1. tetragonal LaPtPb<sub>2</sub>Si in I4mm, no. 107: HISS (remark: without LO-TO splitting) maximum zone-center phonon frequency (no LO-TO splitting) 399 1/cm
2. trigonal Ni<sub>2</sub>PdSn<sub>2</sub> in P3m1, no. 156, +0.5% isotropic strain within the (0001) plane: PBEsol volume per atom 16 A^3/atom
3. tetragonal Mn<sub>2</sub>RuAuSb<sub>2</sub> in P-4m2, no. 115, under uniaxial strain of +2% in the [110] direction: PBEsol+DMFT calculated electronic band gap 0.0 eV
4. trigonal La<sub>2</sub>CI<sub>2</sub> in P-3m1, no. 164: HSE06+D3(BJ) volume per atom 30 A^3/atom
5. monoclinic InAl<sub>3</sub>BP<sub>5</sub> in Cm, no. 8: PBEsol volume per atom 19 A^3/atom
6. orthorhombic ZnBi<sub>2</sub>O<sub>6</sub> in Pnnm, no. 58, lattice parameters set to NiBi<sub>2</sub>O<sub>6</sub> values: PBEsol E<sub>onset</sub> (α = 10 μm⁻¹) 0.786 eV, R(589 nm) 26.13 %, real part of the complex refractive index at 589 nm 2.266, extinction coefficient κ (λ = 589 nm) 1.266, real part of the complex refractive index at 193 nm 2.204, extinction coefficient κ (λ = 193 nm) 0.962
7. NiAg8 in I4/mmm: BEEF-vdW volume per atom 18 A^3/atom
8. quadruple perovskite YCr<sub>4</sub>Cu<sub>3</sub>O<sub>12</sub>: SevenNet-l3i5 (machine-learned potential) incompressibility 195 GPa
9. orthorhombic AuAsS in Pca2<sub>1</sub>, no. 29, +1.5% isotropic strain within the (001) plane: MS-PBEl calculated direct band gap 1.012 eV
10. orthorhombic C<sub>2</sub>N<sub>2</sub>S<sub>3</sub> in Pnma, no. 62: r2SCAN+D4 (remark: doubtful: it includes the strain energy of another functional's geometry) formation energy 0.4 eV atom⁻¹
11. rhombohedral Ru<sub>5</sub>Co<sub>2</sub>Ni in R-3m, no. 166: MACE-MPA-0 (machine-learned potential) C<sub>44</sub> 65.01 GPa, Poisson's ratio (Voigt–Reuss–Hill average) 0.373, longitudinal acoustic velocity (polycrystalline average) 5.569 km s⁻¹, transverse elastic wave velocity in the polycrystal 2.509 km s⁻¹, elastic Debye temperature θ<sub>D</sub> 357.7 K
12. monoclinic MgSc<sub>2</sub>HfN<sub>4</sub> in P2/m, no. 10: r²SCAN volume per atom 11 A^3/atom